Within r2SCAN+rVV10, the band of the skeletal bend at Al bonded to C and three O (mixed with the Ga-O stretch of O bonded to Al, Ga and Zn; the higher in wavenumber of 2 such; one mode per cell) at the reacting site before the step O-AlMe(OiPr)* + H2O → O-Al(OH)(OiPr)* + CH4 (earlier: AlMe2(OiPr) monomer binds at O-H and loses Me as CH4) on a-InGaZnO4 terminated by OH at an areal density of 6.9 nm⁻² (cell area 1.2 nm²) (remark: such values missed their lab check in r2SCAN+rVV10; one small patch, and a learned potential made the glass; less sure, as it couples to atoms that were held) is found to have a harmonic vibrational frequency of 528 cm-1 and a harmonic vibrational frequency upon H-to-D isotopic substitution of 515 cm-1.